- AgCo(11-20) surface (P-6m2), 5.3 Å film: LDA net magnetic moment μ 0.8 μ_B/atom
- RuVN (I-4m2): r2SCAN a-axis length 4.026 angstrom, c-axis length 8.024 angstrom